Calculated properties

In<sub>9</sub>RhTe<sub>8</sub> [R-3] was studied in r²SCAN+rVV10, where its enthalpy of formation equals -0.35 eV/atom.